Computed values

In₃Al₄P₅As₂ [P1], substitutional antimony impurity at the arsenic site (next to 1 Al and 3 In), sublattice concentration 1/4 by PBE -> substitution energy 0.8 eV
monoclinic yttrium niobate by PBE0@PBE -> computed band gap 6.4 eV; vs experiment: optical gap 4.3 eV (luminescence excitation spectrum)
Mo₃TlTe₃(101̄0) slab [P6₃/m], 8.2 Å thick film by HSE06 -> work function 3.9 eV
GeSiO4 [I-4], Al substituting for Si, under +2.25% of biaxial strain in the (001) plane, 1 in 4 by PBE+D3 -> net spin moment of the cell 1 μB, largest spin moment on one atom 0.124 μB